DFT results

an extra K atom in amorphous Si3N4, charge +1, mean over cells
functional: DD-PBE0 on r2SCAN geometries
remark: not checked against measurements; a learned potential made the glass; a saddle is unconfirmed; the guest binds to a flaw of the glass in some cells; a lower path may be missing
barrier for 10 Å migration out of its deepest site: 5.42 eV

extra aluminum atom in fluorosilicate glass (SiOF) with F content of 7%, charge state +1, averaged over cells
functional: PBEsol on r2SCAN geometries
remark: not checked against measurements; the glass is a bond-switching model
barrier for 10 Å migration out of its deepest site: 2.32 eV

interstitial Cs in a-SiN:H with 20 at.% H, charge state +1, averaged over cells
functional: r2SCAN+rVV10 on r2SCAN geometries
remark: not checked against measurements; the glass is a bond-switching model; the guest binds to a flaw of the glass in some cells
barrier for 10 Å migration out of its deepest site: 5.09 eV

an extra In atom in amorphous Al3O3N, charge +1, mean over cells
functional: DFT-r2SCAN
remark: not checked against measurements; a learned potential made the glass
barrier for 10 Å migration out of its deepest site: 3.74 eV

interstitially incorporated Rb in amorphous Si3N4, charge state +1, averaged over cells
functional: DFT-r2SCAN
remark: not checked against measurements; a learned potential made the glass; the guest binds to a flaw of the glass in some cells; a lower path may be missing
barrier for 10 Å migration out of its deepest site: 6.98 eV

an extra K atom in organosilicate glass (SiCOH) with one methyl group to three Si, charge +1, mean over cells
functional: HSE06 on r2SCAN geometries
remark: not checked against measurements; the glass is a bond-switching model
barrier for 10 Å migration out of its deepest site: 0.52 eV

extra zinc atom in fluorosilicate glass (SiOF) with F content of 7%, charge state 0, averaged over cells
functional: DFT-r2SCAN
remark: not checked against measurements; the glass is a bond-switching model
barrier for 10 Å migration out of its deepest site: 1.07 eV

interstitially incorporated Na in amorphous Si4O5N2, charge state 0, averaged over cells
functional: HSE06 on r2SCAN geometries
remark: not checked against measurements; a learned potential made the glass; charge or spin leaves the guest in some cells
barrier for 10 Å migration out of its deepest site: 1.40 eV

an extra K atom in amorphous ZrO2, charge +1, mean over cells
functional: PBEsol on r2SCAN geometries
remark: not checked against measurements; a learned potential made the glass; a lower path may be missing
barrier for 10 Å migration out of its deepest site: 3.48 eV

an extra Zn atom in amorphous InGaZnO4, charge +2, mean over cells
functional: r2SCAN+rVV10 on r2SCAN geometries
remark: not checked against measurements; a learned potential made the glass; a lower path may be missing
barrier for 10 Å migration out of its deepest site: 1.92 eV

an extra Sr atom in amorphous SiO2, charge +2, mean over cells
functional: PBEsol on r2SCAN geometries
remark: not checked against measurements; a learned potential made the glass
barrier for 10 Å migration out of its deepest site: 1.10 eV

an extra Zn atom in amorphous Al3O3N, charge +2, mean over cells
functional: r2SCAN+rVV10 on r2SCAN geometries
remark: not checked against measurements; a learned potential made the glass; a lower path may be missing
barrier for 10 Å migration out of its deepest site: 2.72 eV

interstitially incorporated Li in amorphous InGaZnO4, charge state +1, averaged over cells
functional: PBEsol on r2SCAN geometries
remark: not checked against measurements; a learned potential made the glass
barrier for 10 Å migration out of its deepest site: 1.45 eV

an extra Na atom in amorphous SiO2, charge +1, mean over cells
functional: r2SCAN+rVV10 on r2SCAN geometries
remark: the same calculation in r2SCAN missed its lab check; a learned potential made the glass
barrier for 10 Å migration out of its deepest site: 0.46 eV

interstitially incorporated Mg in amorphous TiO2, charge state +2, averaged over cells
functional: HSE06 on r2SCAN geometries
remark: not checked against measurements; a learned potential made the glass
barrier for 10 Å migration out of its deepest site: 2.36 eV

interstitially incorporated Ru in amorphous Ta2O5, charge state 0, averaged over cells
functional: PBEsol on r2SCAN geometries
remark: not checked against measurements; a learned potential made the glass
barrier for 10 Å migration out of its deepest site: 2.28 eV

interstitially incorporated Rh in amorphous Al2O3, charge state 0, averaged over cells
functional: DD-PBE0 on r2SCAN geometries
remark: not checked against measurements; a learned potential made the glass
barrier for 10 Å migration out of its deepest site: 2.37 eV

an extra Mg atom in hydrogenated amorphous silicon carbonitride (SiCN:H) with 39% H, charge 0, mean over cells
functional: DD-PBE0 on r2SCAN geometries
remark: not checked against measurements; the glass is a bond-switching model; a lower path may be missing
barrier for 10 Å migration out of its deepest site: 2.83 eV

interstitially incorporated La in amorphous LaAlO3, charge state +3, averaged over cells
functional: HSE06 on r2SCAN geometries
remark: not checked against measurements; a learned potential made the glass
barrier for 10 Å migration out of its deepest site: 4.15 eV

an extra K atom in amorphous SiOₓ with x = 1.5, charge +1, mean over cells
functional: r2SCAN+rVV10 on r2SCAN geometries
remark: not checked against measurements; the glass is a bond-switching model
barrier for 10 Å migration out of its deepest site: 1.34 eV

an extra Mo atom in borosilicate glass with four B to 15 Si, charge 0, mean over cells
functional: r2SCAN+rVV10 on r2SCAN geometries
remark: not checked against measurements; the glass is a bond-switching model
barrier for 10 Å migration out of its deepest site: 1.83 eV

added Bi atom in organosilicate glass (SiCOH), methyl-to-silicon ratio 2:3, charge state 0, averaged over cells
functional: r2SCAN+rVV10 on r2SCAN geometries
remark: not checked against measurements; the glass is a bond-switching model
barrier for 10 Å migration out of its deepest site: 1.15 eV

interstitially incorporated Rb in amorphous SiO2, charge state +1, averaged over cells
functional: DFT-r2SCAN
remark: this method missed its lab check; a learned potential made the glass
barrier for 10 Å migration out of its deepest site: 1.06 eV

interstitial Cu atom in amorphous hydrogenated silicon carbonitride, a-SiCN:H, containing 21 at.% H, charge state 0, averaged over cells
functional: DFT-r2SCAN
remark: not checked against measurements; the glass is a bond-switching model; charge or spin leaves the guest in some cells; the guest binds to a flaw of the glass in some cells; may be too low, as a lower state was found
barrier for 10 Å migration out of its deepest site: 1.76 eV